BEEF-vdW run on ordered Sn₀.₅Ge₀.₅Se₂ [P-42c, tetragonal] finished: harmonic mean of the directional hole effective masses = 0.424 m0
r²SCAN run on ordered Rb₀.₂Na₀.₈I [C2/m, monoclinic] finished: harmonic mean of the directional hole effective masses = 0.940 m0
r2SCAN+D3(BJ)-ATM run on Ba₃Se₂Po [P-3m1, trigonal] finished: harmonic mean of the directional hole effective masses = 0.553 m0
MS-B86bl run on Sb₂SnTeSe₄ [P1, triclinic] finished: harmonic mean of the directional hole effective masses = 0.637 m0
rVV10 run on MgBi₂Te₄ [R-3m, rhombohedral], isolated sheet, 2-layer-thick film finished: harmonic mean of the directional hole effective masses = 0.771 m0
GGA-PBEsol run on CsBaIrH₆ [F-43m, cubic] (remark: doubtful) finished: harmonic mean of the directional hole effective masses = 7.411 m0
DFT-LDA run on ordered In₀.₅Ga₀.₅S [Cm, monoclinic] finished: harmonic mean of the directional hole effective masses = 0.371 m0
vdW-DF-cx run on Lu₂MoWN₆ [R3, rhombohedral] (remark: doubtful) finished: harmonic mean of the directional hole effective masses = 0.922 m0
r2SCAN+D3(BJ) run on Bi4S2TeSeCl4 [Cm] finished: harmonic mean of the directional hole effective masses = 1.285 m0, Bi₂STeCl₂–Bi₂SSeCl₂ mixing energy (P3m1 endmembers as reference) = 0.933 meV/atom
rVV10 run on MgSn2O3 [Pmmn], sheet, 1 layer (remark: doubtful) finished: harmonic mean of the directional hole effective masses = 5.411 m0
r2SCAN+rVV10 run on BaPbTi₂O₆ [Pmm2, orthorhombic] finished: harmonic mean of the directional hole effective masses = 0.613 m0
AM05 run on Na₂BeGeSe₄ [I-4, tetragonal] finished: harmonic mean of the directional hole effective masses = 0.495 m0
HSE run on Li2SiS3 [Cmc21] finished: harmonic mean of the directional hole effective masses = 1.135 m0
OFR2 run on Cd₃Al₂GaAs₃Se₃ [Cm, monoclinic] finished: harmonic mean of the directional hole effective masses = 0.196 m0, CdAlAsSe–CdGaAsSe mixing energy (R3m endmembers as reference) = 0.756 meV/atom
r²SCAN run on Lu₂Ge₂O₇ [C2/m, monoclinic] (remark: doubtful) finished: harmonic mean of the directional hole effective masses = 2.744 m0
rMS-RPBEl run on CsGaO₂ [C2/m, monoclinic] finished: harmonic mean of the directional hole effective masses = 0.888 m0
r2SCAN+D3(BJ) run on InSb₃S₆ [P2₁/m, monoclinic], isolated sheet, 1 ML finished: harmonic mean of the directional hole effective masses = 0.624 m0
HSE06+D3(BJ) run on Te5S [P1] finished: harmonic mean of the directional hole effective masses = 0.165 m0
r²SCAN run on YNbN₂O [Pmc2₁, orthorhombic] finished: harmonic mean of the directional hole effective masses = 0.931 m0, Hill shear modulus = 70.41 GPa, Young's modulus (Voigt–Reuss–Hill average) = 186.7 GPa, isotropic Poisson ratio (VRH) = 0.325, longitudinal wave speed cL in a polycrystal = 6.878 km s⁻¹, vt (polycrystal) = 3.499 km s⁻¹
r2SCAN+D3(BJ) run on SiSTe [P2₁/c, monoclinic] finished: harmonic mean of the directional hole effective masses = 1.427 m0, median of the optical transition energies = 5.617 eV
GGA-PBEsol run on Ba₃Sc₂Bi₄ [C2/m, monoclinic] (remark: doubtful: the gap is so narrow that the bands may be inverted) finished: harmonic mean of the directional hole effective masses = 0.411 m0
HSEsol run on Li2InGaS4 [I-4] finished: harmonic mean of the directional hole effective masses = 0.656 m0
WC run on Al₂In₂PAsSb₂ [Amm2, orthorhombic] (remark: doubtful: the gap is so narrow that the bands may be inverted) finished: harmonic mean of the directional hole effective masses = 0.091 m0
r²SCAN run on Lu₄S₃O₄ [Amm2, orthorhombic] finished: harmonic mean of the directional hole effective masses = 0.785 m0